GGA-PBE run on V3Co2NiSi3 (P3m1), +1.6% uniaxial strain along [1-100] finished: magnetic moment per atom = 0.10 μB per atom
GGA-PBEsol run on SrCoNO2 (P4/mmm), +2.4% uniaxial strain along [110] finished: magnetic moment per atom = 0.07 μB per atom
GGA-PBE run on Fe4Co3Ni (I4/mmm), +2.4% biaxial strain in the (100) plane, other dimensions held finished: magnetic moment per atom = 2.17 μB per atom
r²SCAN run on LiCu3V2F12 (Cmmm) finished: magnetic moment per atom = 0.11 μB per atom